Simulation summary

With HSE06 on r2SCAN geometries, we obtain for an O atom (bonded to 2 In, 1 Ga and 1 Zn; to 1 In, 1 Ga and 1 Zn without the defect; 2.98 Å from the defect) at an O vacancy (charge +2; the missing O was bonded to 1 In and 1 Ga; nearest metals In at 2.4 Å, Ga at 2.5 Å, In at 3.0 Å, Ga at 3.3 Å and Zn at 3.3 Å) in low-density amorphous InGaZnO4 (4.75 g/cm³) (remark: such values missed their lab check; a learned potential made the glass; includes a lasting rearrangement of the glass) an oxygen-17 quadrupolar coupling C_Q of -2.31 MHz.